Simulation summary

| compound | space group | method | result |
|---|---|---|---|
| B$_{2}$Fe$_{5}$MnTa$_{2}$ | #127 | r²SCAN | Ta 5d electron count per atom (filled states) 4.0; E$_{F}$-referenced center of mass of the occupied Ta 5d partial DOS -3.03 eV; Mn 3d electron count per atom (filled states) 5.7; E$_{F}$-referenced center of mass of the occupied Mn 3d partial DOS -2.06 eV; Fe 3d electron count per atom (filled states) 6.8; E$_{F}$-referenced center of mass of the occupied Fe 3d partial DOS -2.21 eV |
| CrF$_{5}$ (chromium pentafluoride) | #4 | r2SCAN+U+rVV10 | Cr 3d electron count per atom (filled states) 3.6; normalized first moment of the occupied Cr 3d projected density of states about the VBM -4.50 eV; F 2p electron count per atom (filled states) 5.4; normalized first moment of the occupied F 2p projected density of states about the VBM -3.15 eV |